Calculated properties

Compound	Space group	Case	Functional	Binding energy of an extra iron atom to the host lattice [eV]	Lattice volume expansion due to a single iron interstitial [Å^3]	Change in the cell's net magnetic moment due to a single iron interstitial [μB]
L12 ScAl3	-	interstitial Fe atom	r2SCAN	-0.56	14.4	1.51
Nb5Ge	Cmmm	interstitial Fe atom	r2SCAN	-2.52	16.4	0.99
Mg2ZnTe3	Cc	interstitial Fe atom	r²SCAN+rVV10	-3.07	9.4	2
Sc6CN2	C2/m	interstitial Fe	r2SCAN	-2.31	12.5	0.00